Computed values

bare Cu(111) surface, ordered monolayer of the sulfonic acid C6H6O3S (R-SO3H → RSO3* + ½ H2, R = phenyl), surface density 3.64 molecules per nm², 1 in each cell | r²SCAN+rVV10 on rev-vdW-DF2 geometries (remark: this kind of calculation missed its lab check; such changes were mostly too negative) | ΔWF upon coating -0.70 eV
pristine (0001) face of the α polymorph of Al2O3, ordered monolayer of the thiol C6HF5S (R-SH → RS* + H*, R = pentafluorophenyl, H* on a surface anion), surface density 2.56 molecules per nm², 1 in each cell | optB88-vdW on rev-vdW-DF2 geometries (remark: this kind of calculation missed its lab check; such changes were mostly too negative) | vacuum level shift ΔE_vac on coating, excluding band bending 0.61 eV
pristine m-HfO2(001), ordered monolayer of the amine C8H19N (R-NH2 → RNH2*, R = octyl), surface density 2.53 molecules per nm², 2 in each cell | rev-vdW-DF2 (remark: this kind of calculation missed its lab check; such changes were mostly too negative; includes a rearrangement of the surface) | vacuum level shift ΔE_vac on coating, excluding band bending -1.81 eV